DFT results

[r²SCAN with HSE06 band edges] cubic AgIn5S8 (#216), sulfur self-interstitial, in the growth limit that most favours this defect: defect formation energy ΔHD,q (q = +4, EF = EV) = 0.65 eV, defect formation energy ΔHD,q (q = +3, EF = EV) = 0.35 eV, defect formation energy ΔHD,q (q = +1, EF = EV) = 0.79 eV, defect formation energy ΔHD,q (q = 0, EF = EV) = 1.36 eV, defect formation energy ΔHD,q (q = -1, EF = EV) = 3.23 eV
[r²SCAN with HSE06 band edges] monoclinic LiPrO2 (#14), lithium antisite on the praseodymium site, in the growth limit that most favours this defect (remark: further charges may be stable): defect formation energy ΔHD,q (q = 0, EF = EV) = 3.16 eV, defect formation energy ΔHD,q (q = -1, EF = EV) = 3.82 eV, defect formation energy ΔHD,q (q = -2, EF = EV) = 5.00 eV
[r²SCAN with HSE06 band edges] Cu2CdSnSe2S2 (C2), Li on Cd's site, in the growth that favours it most: defect formation energy ΔHD,q (q = 0, EF = EV) = 0.66 eV, defect formation energy ΔHD,q (q = -1, EF = EV) = 0.71 eV
[r²SCAN with HSE06 band edges] chalcopyrite cadmium germanium diphosphide (#122), germanium antisite on the cadmium site, in the growth limit that most favours this defect: defect formation energy ΔHD,q (q = +2, EF = EV) = -0.42 eV, defect formation energy ΔHD,q (q = +1, EF = EV) = 0.32 eV, defect formation energy ΔHD,q (q = 0, EF = EV) = 1.31 eV, defect formation energy ΔHD,q (q = -1, EF = EV) = 3.12 eV, defect formation energy ΔHD,q (q = -2, EF = EV) = 5.03 eV
[r²SCAN with HSE06 band edges] trigonal Sr2Zn2O2SeS (#156), zinc monovacancy, defect on 1c at 2/3, 1/3, 0.26, in the growth limit where it forms most readily: defect formation energy ΔHD,q (q = -2, EF = EV) = 5.16 eV
[r²SCAN+rVV10 with HSE06 band edges] monoclinic InSiS3 (#12), sulfur monovacancy, 4i, frac. coords. 0.43 0 0.74, growth conditions minimizing the defect's E_form (remark: further charges may be stable): defect formation energy ΔHD,q (q = 0, EF = EV) = 1.03 eV, defect formation energy ΔHD,q (q = -1, EF = EV) = 2.62 eV, defect formation energy ΔHD,q (q = -2, EF = EV) = 4.54 eV
[r²SCAN+rVV10 with HSE06 band edges] anti-K2NiF4-type Ca4Bi2O, calcium monovacancy, 4c position, (x, y, z) = (0, 0.5, 0), growth chemical potentials minimizing the defect's E_form: defect formation energy ΔHD,q (q = 0, EF = EV) = 1.70 eV, defect formation energy ΔHD,q (q = -1, EF = EV) = 1.70 eV, defect formation energy ΔHD,q (q = -2, EF = EV) = 1.74 eV
[r²SCAN with HSE06 band edges] stibiocolumbite (NbSbO4), fluorine at the oxygen position, 4a site (0.08, 0.7, 0.44), most favorable growth conditions for the defect (remark: further charges may be stable): defect formation energy ΔHD,q (q = +1, EF = EV) = -2.25 eV
[r²SCAN with HSE06 band edges] tetragonal Mg2SnGeP4 (#82), aluminum at the magnesium position, 2a site (0, 0, 0), most favorable growth conditions for the defect (remark: further charges may be stable): defect formation energy ΔHD,q (q = +1, EF = EV) = -0.79 eV
[r²SCAN+rVV10 with HSE06 band edges] orthorhombic BiSbSe3, fluorine at the selenium position, 4c position, (x, y, z) = (0.37, 0.25, 0.56), growth chemical potentials minimizing the defect's E_form (remark: further charges may be stable): defect formation energy ΔHD,q (q = +1, EF = EV) = -0.32 eV, defect formation energy ΔHD,q (q = -1, EF = EV) = 2.16 eV
[r²SCAN with HSE06 band edges] rhombohedral BaGeF6 (barium fluorogermanate) (#166), fluorine monovacancy, in the growth limit that most favours this defect: defect formation energy ΔHD,q (q = +1, EF = EV) = -3.71 eV, defect formation energy ΔHD,q (q = 0, EF = EV) = 1.66 eV, defect formation energy ΔHD,q (q = -1, EF = EV) = 7.35 eV
[r²SCAN+rVV10 with HSE06 band edges] tetradymite-type Bi2Te2Se (#166), fluorine at the selenium position, in the growth limit that most favours this defect: defect formation energy ΔHD,q (q = +1, EF = EV) = 0.43 eV, defect formation energy ΔHD,q (q = 0, EF = EV) = 1.14 eV
[r²SCAN with HSE06 band edges] orthorhombic Ag2GeS3 (#36), silver monovacancy, in the growth limit that most favours this defect: defect formation energy ΔHD,q (q = 0, EF = EV) = 1.07 eV, defect formation energy ΔHD,q (q = -1, EF = EV) = 1.19 eV
[r²SCAN with HSE06 band edges] monoclinic Sm2CoScO6 (#14), nitrogen at the oxygen position, Wyckoff position 4e (0.14, 0.21, 0.45), at the chemical potential limit most favorable to the defect: defect formation energy ΔHD,q (q = +1, EF = EV) = 1.76 eV, defect formation energy ΔHD,q (q = 0, EF = EV) = 3.53 eV, defect formation energy ΔHD,q (q = -1, EF = EV) = 5.84 eV
[r²SCAN with HSE06 band edges] InAl7N8 (Cm), C on N's site, site 2a at 0.28 0 0.67, in equilibrium with the phases into which the crystal would decompose: defect formation energy ΔHD,q (q = +3, EF = EV) = 3.60 eV, defect formation energy ΔHD,q (q = +2, EF = EV) = 4.13 eV, defect formation energy ΔHD,q (q = +1, EF = EV) = 3.85 eV, defect formation energy ΔHD,q (q = 0, EF = EV) = 4.44 eV, defect formation energy ΔHD,q (q = -1, EF = EV) = 6.21 eV
[r²SCAN with HSE06 band edges] orthorhombic YSi3N5 (#19), sulfur at the nitrogen position, 4a site (0.18, 0.7, 0.7), most favorable growth conditions for the defect: defect formation energy ΔHD,q (q = +1, EF = EV) = -0.36 eV, defect formation energy ΔHD,q (q = 0, EF = EV) = 3.85 eV, defect formation energy ΔHD,q (q = -1, EF = EV) = 7.63 eV
[r²SCAN+rVV10 with HSE06 band edges] triclinic Sb2S6O21 (#2), nitrogen at the oxygen position, 2i, frac. coords. 0.38 0.09 0.09, growth conditions minimizing the defect's E_form: defect formation energy ΔHD,q (q = +1, EF = EV) = 2.71 eV, defect formation energy ΔHD,q (q = 0, EF = EV) = 3.27 eV, defect formation energy ΔHD,q (q = -1, EF = EV) = 4.67 eV
[r²SCAN with HSE06 band edges] Cu2ZnSiSe2S2 (C2), Mg on Cu's site, in the growth that favours it most: defect formation energy ΔHD,q (q = +1, EF = EV) = 0.07 eV, defect formation energy ΔHD,q (q = 0, EF = EV) = 2.10 eV, defect formation energy ΔHD,q (q = -1, EF = EV) = 4.51 eV
[r²SCAN+rVV10 with HSE06 band edges] Cu2CdGeTe2Se2 (Fmm2), Li on Cd's site, in the growth that favours it most: defect formation energy ΔHD,q (q = 0, EF = EV) = 0.51 eV, defect formation energy ΔHD,q (q = -1, EF = EV) = 0.54 eV
[r²SCAN with HSE06 band edges] rhombohedral Zn3InGaO6 (#160), silicon at the gallium position, in the growth limit that most favours this defect: defect formation energy ΔHD,q (q = +1, EF = EV) = -1.69 eV, defect formation energy ΔHD,q (q = 0, EF = EV) = 1.07 eV
[r²SCAN+rVV10 with HSE06 band edges] pyrite-type MgTe2 (Pa-3), N on Te's site, in the growth that favours it most: defect formation energy ΔHD,q (q = 0, EF = EV) = 3.71 eV, defect formation energy ΔHD,q (q = -1, EF = EV) = 3.76 eV
[r²SCAN with HSE06 band edges] wurtzite aluminium arsenide, beryllium at the aluminum position, in the growth limit that most favours this defect: defect formation energy ΔHD,q (q = 0, EF = EV) = 0.98 eV, defect formation energy ΔHD,q (q = -1, EF = EV) = 1.07 eV
[r²SCAN with HSE06 band edges] orthorhombic ZnGaON (#29), nitrogen monovacancy, in equilibrium with the competing phases the host would decompose into (remark: further charges may be stable): defect formation energy ΔHD,q (q = +3, EF = EV) = -1.24 eV, defect formation energy ΔHD,q (q = +2, EF = EV) = -0.52 eV, defect formation energy ΔHD,q (q = +1, EF = EV) = -0.01 eV, defect formation energy ΔHD,q (q = 0, EF = EV) = 2.64 eV
[r²SCAN with HSE06 band edges] rhombohedral MgCdO2 (#166), magnesium self-interstitial, in the growth limit that most favours this defect (remark: further charges may be stable): defect formation energy ΔHD,q (q = +2, EF = EV) = 0.98 eV, defect formation energy ΔHD,q (q = +1, EF = EV) = 3.73 eV
[r²SCAN with HSE06 band edges] LiTaO3 (Pnma), N on O's site, site 8d at 0.2 0.6 0.71, in the growth that favours it most: defect formation energy ΔHD,q (q = +3, EF = EV) = -2.34 eV, defect formation energy ΔHD,q (q = +2, EF = EV) = -0.74 eV, defect formation energy ΔHD,q (q = 0, EF = EV) = 2.47 eV, defect formation energy ΔHD,q (q = -1, EF = EV) = 4.28 eV
[r²SCAN with HSE06 band edges] rhombohedral MgHgO2 (#166), mercury self-interstitial, in equilibrium with the competing phases the host would decompose into: defect formation energy ΔHD,q (q = +2, EF = EV) = 1.39 eV, defect formation energy ΔHD,q (q = +1, EF = EV) = 3.38 eV, defect formation energy ΔHD,q (q = 0, EF = EV) = 5.67 eV, defect formation energy ΔHD,q (q = -1, EF = EV) = 8.50 eV, defect formation energy ΔHD,q (q = -2, EF = EV) = 11.98 eV
[r²SCAN with HSE06 band edges] tetragonal La4Si2O7Se3 (#141), fluorine at the oxygen position, 32i, frac. coords. 0.12 0.11 0.04, growth conditions minimizing the defect's E_form: defect formation energy ΔHD,q (q = +1, EF = EV) = -0.60 eV, defect formation energy ΔHD,q (q = 0, EF = EV) = 2.37 eV, defect formation energy ΔHD,q (q = -1, EF = EV) = 4.53 eV
[r²SCAN with HSE06 band edges] triclinic HfTiO4 (hafnium titanate) (#2), nitrogen at the oxygen position, 2i, frac. coords. 0.22 0.08 0.88, growth conditions minimizing the defect's E_form (remark: further charges may be stable): defect formation energy ΔHD,q (q = +3, EF = EV) = -2.42 eV, defect formation energy ΔHD,q (q = +2, EF = EV) = -0.77 eV, defect formation energy ΔHD,q (q = +1, EF = EV) = 0.84 eV, defect formation energy ΔHD,q (q = 0, EF = EV) = 2.52 eV, defect formation energy ΔHD,q (q = -1, EF = EV) = 4.69 eV
[r²SCAN+rVV10 with HSE06 band edges] rhombohedral CdInPSe (#160), selenium monovacancy, in the growth limit that most favours this defect: defect formation energy ΔHD,q (q = +2, EF = EV) = 0.15 eV, defect formation energy ΔHD,q (q = +1, EF = EV) = 1.12 eV, defect formation energy ΔHD,q (q = 0, EF = EV) = 1.38 eV, defect formation energy ΔHD,q (q = -1, EF = EV) = 3.08 eV, defect formation energy ΔHD,q (q = -2, EF = EV) = 4.87 eV
[r²SCAN with HSE06 band edges] monoclinic Cu2Al2TeS3 (#5), magnesium at the aluminum position, in the growth limit that most favours this defect: defect formation energy ΔHD,q (q = 0, EF = EV) = 1.52 eV, defect formation energy ΔHD,q (q = -1, EF = EV) = 1.63 eV
[r²SCAN+rVV10 with HSE06 band edges] Cd4TeSe3 (R3m), interstitial Se, in the growth that favours it most (remark: further charges may be stable): defect formation energy ΔHD,q (q = 0, EF = EV) = 1.82 eV
[r²SCAN with HSE06 band edges] SrSc2O4 (Pnma), Li on Sr's site, in the growth that favours it most: defect formation energy ΔHD,q (q = +1, EF = EV) = 1.48 eV, defect formation energy ΔHD,q (q = 0, EF = EV) = 2.00 eV, defect formation energy ΔHD,q (q = -1, EF = EV) = 2.65 eV